DFT results

Task: estimate the PET-MAD-S 1.6 (machine-learned potential) result for La2Ir4GeSn3 in P-4m2, tetragonal.
Answer: shear modulus (Hill average) 29.25 GPa, Young's modulus (Hill average) 81.27 GPa, elastic constant C11 160.6 GPa, elastic constant C12 85.74 GPa, elastic constant C13 110.1 GPa and elastic constant C33 178.0 GPa

Task: estimate the DFT (LDA) result for Xe in Fm-3m, cubic.
Answer: shear modulus (Hill average) 3.17 GPa, Young's modulus (Hill average) 8.13 GPa, elastic constant C11 8.82 GPa, elastic constant C12 4.94 GPa and elastic constant C44 4.41 GPa

Task: estimate the MACE-MPA-0 (machine-learned potential) result for TaCr7 in I4/mmm (at 6 GPa).
Answer: shear modulus (Hill average) 95.35 GPa, Young's modulus (Hill average) 251.5 GPa, elastic constant C11 344.8 GPa, elastic constant C12 215.9 GPa, elastic constant C13 132.7 GPa and elastic constant C33 428.0 GPa

Task: estimate the PET-OMat-S (machine-learned potential) result for the Nb-Cr compound Nb11Cr in Cmmm, orthorhombic.
Answer: shear modulus (Hill average) 14.60 GPa, Young's modulus (Hill average) 42.60 GPa, Poisson's ratio (Hill average) 0.459, longitudinal speed of sound in a polycrystal 4.797 km/s, transverse speed of sound in a polycrystal 1.321 km/s and elastic Debye temperature 172.0 K

Task: estimate the PET-OMat-S (machine-learned potential) result for the Fe-Ni-Al compound Fe5Ni6Al in Immm, orthorhombic.
Answer: shear modulus (Hill average) 81.94 GPa, Young's modulus (Hill average) 209.7 GPa, Poisson's ratio (Hill average) 0.280, longitudinal speed of sound in a polycrystal 5.771 km/s, transverse speed of sound in a polycrystal 3.192 km/s and elastic Debye temperature 471.4 K

Q: What does EAM (force field) give for the Mg-Al compound Mg2Al in Cmcm, orthorhombic?
A: The shear modulus (Hill average) is 23.43 GPa, the Young's modulus (Hill average) is 61.02 GPa, the energy relative to the C2/c structure is 15.99 meV/atom, the Poisson's ratio (Hill average) is 0.302, the longitudinal speed of sound in a polycrystal is 6.541 km/s and the transverse speed of sound in a polycrystal is 3.483 km/s.

Task: estimate the SevenNet-0 (machine-learned potential) result for HfNiSi2 in Pmn21.
Answer: shear modulus (Hill average) 43.24 GPa, Young's modulus (Hill average) 118.5 GPa, Poisson's ratio (Hill average) 0.370, longitudinal speed of sound in a polycrystal 4.939 km/s, transverse speed of sound in a polycrystal 2.240 km/s and elastic Debye temperature 311.0 K

Q: What does PET-OMat-S (machine-learned potential) give for the Mg-Ti-Zn-Ga compound MgTiZnGa in Pmmm, orthorhombic?
A: The shear modulus (Hill average) is 56.94 GPa, the Young's modulus (Hill average) is 139.2 GPa, the Poisson's ratio (Hill average) is 0.222, the longitudinal speed of sound in a polycrystal is 5.514 km/s, the transverse speed of sound in a polycrystal is 3.296 km/s and the elastic Debye temperature is 427.3 K.

Q: What does PET-OMat-S (machine-learned potential) give for AuAgCaSiTe3Se in P1, triclinic?
A: The shear modulus (Hill average) is 6.43 GPa, the Young's modulus (Hill average) is 16.99 GPa, the Poisson's ratio (Hill average) is 0.320, the longitudinal speed of sound in a polycrystal is 2.076 km/s, the transverse speed of sound in a polycrystal is 1.067 km/s and the elastic Debye temperature is 113.7 K.

Q: What does MACE-MPA-0 (machine-learned potential) give for the Ni-Cu-Al compound Ni2CuAl4 in R3m, rhombohedral?
A: The shear modulus (Hill average) is 38.88 GPa, the Young's modulus (Hill average) is 104.4 GPa, the elastic constant C11 is 139.9 GPa, the elastic constant C12 is 87.75 GPa, the elastic constant C13 is 79.76 GPa and the elastic constant C33 is 239.7 GPa.

Task: estimate the MACE-MPA-0 (machine-learned potential) result for Mn6GaGe in P-6m2.
Answer: shear modulus (Hill average) 60.40 GPa, Young's modulus (Hill average) 148.1 GPa, elastic constant C11 192.8 GPa, elastic constant C12 76.93 GPa, elastic constant C13 17.21 GPa and elastic constant C33 206.6 GPa

Task: estimate the SevenNet-l3i5 (machine-learned potential) result for MoRu3Si2 (molybdenum ruthenium silicide) in P4/mmm, tetragonal.
Answer: shear modulus (Hill average) 72.31 GPa, Young's modulus (Hill average) 200.2 GPa, elastic constant C11 394.5 GPa, elastic constant C12 232.1 GPa, elastic constant C13 242.7 GPa and elastic constant C33 369.1 GPa

Q: What does DFT (PBEsol) give for RaO (radium oxide) in P6_3/mmc, hexagonal?
A: The shear modulus (Hill average) is 26.54 GPa, the Young's modulus (Hill average) is 70.62 GPa, the energy relative to the rocksalt structure is -8.69 meV/atom, the Poisson's ratio (Hill average) is 0.330 and the longitudinal speed of sound in a polycrystal is 3.380 km/s.

Q: What does MACE-MPA-0 (machine-learned potential) give for the Zr-Cu-Al compound ZrCu6Al in P4/mmm, tetragonal?
A: The shear modulus (Hill average) is 32.88 GPa, the Young's modulus (Hill average) is 90.96 GPa, the elastic constant C11 is 181.4 GPa, the elastic constant C12 is 80.46 GPa, the elastic constant C13 is 126.6 GPa and the elastic constant C33 is 140.8 GPa.

Q: What does MACE-MPA-0 (machine-learned potential) give for the Fe-Au-Ag compound FeAu2Ag6 in C2/m, monoclinic?
A: The shear modulus (Hill average) is 25.37 GPa, the Young's modulus (Hill average) is 69.67 GPa, the Poisson's ratio (Hill average) is 0.373, the longitudinal speed of sound in a polycrystal is 3.287 km/s, the transverse speed of sound in a polycrystal is 1.479 km/s and the elastic Debye temperature is 191.4 K.

Q: What does MACE-MPA-0 (machine-learned potential) give for the Ti-Ag-Au-Cd compound Ti4Ag3AuCd8 in I4/mmm, tetragonal?
A: The shear modulus (Hill average) is 28.93 GPa, the Young's modulus (Hill average) is 76.67 GPa, the elastic constant C11 is 92.88 GPa, the elastic constant C12 is 62.78 GPa, the elastic constant C13 is 63.92 GPa and the elastic constant C33 is 90.73 GPa.

Q: What does PET-OMat-S (machine-learned potential) give for Zn3MgSSe3 in P3m1, trigonal?
A: The shear modulus (Hill average) is 23.37 GPa, the Young's modulus (Hill average) is 61.34 GPa, the elastic constant C11 is 87.10 GPa, the elastic constant C12 is 40.56 GPa, the elastic constant C13 is 32.65 GPa and the elastic constant C33 is 105.8 GPa.

Q: What does PET-OMat-S (machine-learned potential) give for Hg4PbZnS2Se4 in Cm, monoclinic?
A: The shear modulus (Hill average) is 10.66 GPa, the Young's modulus (Hill average) is 29.46 GPa, the Poisson's ratio (Hill average) is 0.382, the longitudinal speed of sound in a polycrystal is 2.857 km/s, the transverse speed of sound in a polycrystal is 1.250 km/s and the elastic Debye temperature is 136.0 K.

Q: What does PET-MAD-S 1.6+D3(BJ) (machine-learned potential) give for Cd2HgZn2Te5 (cadmium mercury zinc telluride) in I-4m2, tetragonal?
A: The shear modulus (Hill average) is 16.85 GPa, the Young's modulus (Hill average) is 44.83 GPa, the elastic constant C11 is 70.24 GPa, the elastic constant C12 is 23.03 GPa, the elastic constant C13 is 37.31 GPa and the elastic constant C33 is 59.96 GPa.

Q: What does MACE-MPA-0 (machine-learned potential) give for the Li-Yb-Cd compound LiYbCd in P-6m2, hexagonal?
A: The shear modulus (Hill average) is 12.84 GPa, the Young's modulus (Hill average) is 32.49 GPa, the elastic constant C11 is 42.19 GPa, the elastic constant C12 is 16.93 GPa, the elastic constant C13 is 14.22 GPa and the elastic constant C33 is 33.93 GPa.

Q: What does MACE-MPA-0 (machine-learned potential) give for CeMnFeGe2 (cerium manganese iron germanide) in I-4m2, tetragonal?
A: The shear modulus (Hill average) is 49.31 GPa, the Young's modulus (Hill average) is 125.6 GPa, the elastic constant C11 is 141.0 GPa, the elastic constant C12 is 60.57 GPa, the elastic constant C13 is 75.06 GPa and the elastic constant C33 is 126.8 GPa.

Task: estimate the DFT (PBEsol) result for LiNbRuSi (lithium niobium ruthenium silicide) in F-43m, cubic.
Answer: shear modulus (Hill average) 95.59 GPa, Young's modulus (Hill average) 246.2 GPa, elastic constant C11 272.7 GPa, elastic constant C12 153.8 GPa and elastic constant C44 131.4 GPa

Task: estimate the PET-OMat-S (machine-learned potential) result for Na3Ca3Sb2Bi in P-62m, hexagonal.
Answer: shear modulus (Hill average) 19.63 GPa, Young's modulus (Hill average) 48.51 GPa, elastic constant C11 51.85 GPa, elastic constant C12 18.71 GPa, elastic constant C13 17.72 GPa and elastic constant C33 64.33 GPa

Q: What does PET-OMat-S (machine-learned potential) give for MgCoPd2B (magnesium cobalt palladium boride) in P4/mmm, tetragonal?
A: The shear modulus (Hill average) is 51.32 GPa, the Young's modulus (Hill average) is 137.6 GPa, the elastic constant C11 is 292.5 GPa, the elastic constant C12 is 70.90 GPa, the elastic constant C13 is 71.60 GPa and the elastic constant C33 is 284.5 GPa.